First-principles data

Crystal; Method; Terrace barrier [eV]; Descent barrier [eV]
Cu on Pd(100) at −2% strain, at 405 K and 0.02 ML/s; DFT-PBE; 0.634; 0.487